Calculated properties

Crystal	Space group	Method	Reflectance (450 nm) [%]	Reflectance (550 nm) [%]	Reflectance (633 nm) [%]	Reflectance (650 nm) [%]
IrCoBaP2	I-4m2, no. 119	DFT-r2SCAN	37	34	45	46
Ag5Sb4	I4/mmm, no. 139	DFT-r2SCAN	64	62	67	67
LaCu13	Fm-3c	DFT-r2SCAN	58	56	66	69
lanthanum digermanide	Cmmm, no. 65	DFT-r2SCAN	49	49	48	50
MoTa2Ti	P4/mmm, no. 123	DFT-r2SCAN	50	49	56	56
FePd6Te	P4/mmm	DFT-r2SCAN	63	63	65	64
BaSr2Zn3	P4/mmm	DFT-r2SCAN	64	60	60	60
Ga6La5Ca	Cmmm, no. 65	DFT-r2SCAN	63	67	64	63
Ga4Ni3La	P4/mmm, no. 123	DFT-r2SCAN	48	55	61	62
Zr2TcPd	Fm-3m	DFT-r2SCAN	48	52	58	58
Ga2Ca3Si3	Cmcm, no. 63	DFT-r2SCAN	45	44	40	40
Ga10AgLa2	I4/mmm, no. 139	DFT-r2SCAN	64	62	64	64